Calculated properties

## tin silicide SnSi7 (P3m1), ε_[0001] = +3.6%, uniaxial
r2SCAN meta-GGA results
lattice constant a: 3.903 Å
lattice constant c: 13.51 Å
density: 2.937 g/cm³
mean distance to the nearest neighbour: 2.413 Å
shortest distance from Si to its first shell of neighbours: 2.395 Å
longest distance from Si to its first shell of neighbours: 2.672 Å

## Pd4GeSi3 (Pm)
PET-OMat-S (machine-learned potential) results
volume: 15 Å³/atom

## barium zirconium titanium oxide Ba2ZrTiO6 (Amm2)
GGA-PBEsol results
mean electron effective mass: 0.66 m_e

## NaCl-type hafnium monocarbide, (001)-plane biaxial strain: -3%, cell clamped out of plane
r2SCAN meta-GGA results
calculated band gap: 0.0 eV

## Mg-Cu-Al compound MgCuAl2 (Cmcm)
DFT-LDA results
density of states within about 0.2 eV of the Fermi level: 0.275 states/eV per atom

## Sn2RuTaO6 (Fm-3m)
GGA-PBEsol results
volume: 12 Å³/atom

## Au2CuSn3 (C2/m)
GGA-PBEsol results
formation energy: -0.2 eV/atom

## ZnAl2GeN4 (Pm), on the lattice of ZnAl2SnN4
GGA-PBE results
hole mass (harmonic mean over directions): 0.610 m_e

## Ga2AlAs3 (Cm), -1.5% uniaxial strain along [100]
GGA-PBE results
mean electron effective mass: 0.04 m_e

## W3MoO12 (P4/mmm), +1% biaxial strain in the (001) plane
GGA-PBE results
remark: doubtful: the gap is so narrow that the bands may be crossed or inverted
calculated band gap: 0.1 eV

## WSeTe (P6_3mc)
DFT-LDA results
calculated smallest direct gap: 1.412 eV

## SnMoS2Se2 (P3m1)
PBE+D3(BJ) results
calculated band gap: 0.0 eV

## SnHfSiO6 (P2), -1.5% uniaxial strain along [010]
HSE06@PBE results
calculated smallest direct gap: 5.385 eV

## h-scandium mononitride (P6_3/mmc)
HSE06 hybrid DFT results
calculated smallest direct gap: 2.271 eV
measured: ScN (rock-salt, Fm-3m): smallest direct gap = 2.1 eV

## tantalum vanadium selenide TaVSe5 (I4mm)
GGA-PBE results
density of states within about 0.2 eV of the Fermi level: 0.642 states/eV per atom
spin polarisation near the Fermi level: 7.74 %

## iron magnesium tantalum oxide FeMg2TaO6 (Fm-3m)
DFT-LDA results
density of states within about 0.2 eV of the Fermi level: 0.327 states/eV per atom
spin polarisation near the Fermi level: -96.91 %
largest spin moment on one atom: 0.917 μB

## Zn3GeO4 (R3m), +1% biaxial strain in the (0001) plane, other dimensions held
rev-vdW-DF2 results
mean distance to the nearest neighbour: 2.002 Å
shortest distance from O to its first shell of neighbours: 1.980 Å
longest distance from O to its first shell of neighbours: 2.055 Å

## Ge3As4 (I-43d), -0.8% biaxial strain in the (001) plane
r2SCAN meta-GGA results
volume: 23 Å³/atom

## cobalt nickel silicide Co2NiSi6 (P-3m1)
GGA-PBEsol results
density of states within about 0.2 eV of the Fermi level: 0.236 states/eV per atom

## Cu3Au-type Ni3Pt, (001)-plane biaxial strain: +2.25%, cell clamped out of plane
GGA-PBE results
mean distance to the nearest neighbour: 2.613 Å
shortest distance from Ni to its first shell of neighbours: 2.613 Å
longest distance from Ni to its first shell of neighbours: 2.642 Å

## Ga2SeS, 2D sheet
GGA-PBEsol results
mean distance to the nearest neighbour: 2.408 Å
height between the outermost atoms: 4.727 Å
lattice constant a: 3.671 Å
mean distance from the Ga site to its 4 nearest neighbours: 2.417 Å

## In4TeSeS2 (R3m), +1.12% shear deformation between [1-100] and [0001]
PBE+D3(BJ) results
mean distance to the nearest neighbour: 2.650 Å
shortest distance from In to its first shell of neighbours: 2.575 Å
longest distance from In to its first shell of neighbours: 2.800 Å

## Co-Ni-Sn compound CoNiSn8 (C222)
GGA-PBE results
density of states within about 0.2 eV of the Fermi level: 0.435 states/eV per atom

## vanadium thallium oxide V3Tl2O8 (P4bm)
PBE+U results
largest spin moment on one atom: 1.020 μB